Relaxed structures from a DFT study of the gas-phase ligand exchange Al(CH3)2Cl + SiH(CH3)3 → AlH(CH3)Cl + Si(CH3)4

They can include metastable forms and fragments. Learned potentials proposed many of the starting structures.

The reactants' complex (1 Al, 5 C, 1 Cl, 16 H and 1 Si atoms, singlet), relaxed in ωB97X-D3(BJ):
24
pbc="F F F"
Al -0.842 1.721 0.09
C 0.862 2.641 -0.135
H 1.567 2.434 0.685
H 0.705 3.734 -0.16
H 1.352 2.37 -1.086
C -2.323 1.837 -1.17
H -3.055 1.026 -1.019
H -1.98 1.796 -2.218
H -2.867 2.789 -1.043
Cl -1.399 1.278 2.113
C -0.936 -2.227 0.992
H -0.49 -3.147 1.403
H -1.723 -2.519 0.28
H -1.402 -1.667 1.816
Si 0.375 -1.207 0.16
H -0.338 -0.012 -0.456
C 1.694 -0.598 1.317
H 1.264 -0.006 2.139
H 2.221 -1.463 1.752
H 2.434 0.021 0.788
C 1.102 -2.061 -1.33
H 1.644 -2.969 -1.017
H 1.814 -1.407 -1.857
H 0.318 -2.363 -2.042
